Q: What does r2SCAN on HSE06 geometries give for a substitutional Hf impurity at the Al site next to the Al vacancy in α-Al2O3 (charge -1, spin 1/2, about C1 symmetry, nucleus: Al with 6 O at 1.83 to 1.96 Å, 1.87 Å from the atom with the most spin)?
A: The quadrupole coupling eQVzz/h of ²⁷Al is -1.78 MHz and the net spin on the atom (in its Voronoi cell) is -0.007 electrons.

Q: What does HSE06 on r2SCAN geometries give for a Zn atom (bonded to 4 O; 3.68 Å from the defect) at an O vacancy (charge 0; the missing O was bonded to 3 Ga; nearest metals Ga at 1.6 Å, Ga at 1.7 Å, Ga at 2.4 Å, Zn at 3.0 Å and Zn at 3.4 Å) in amorphous Ga-Zn oxide (Ga:Zn = 1:1) (remark: such values missed their lab check; a learned potential made the glass; the sign means little, as η is near 1)?
A: The quadrupole coupling C_Q of ⁶⁷Zn is 28.8 MHz.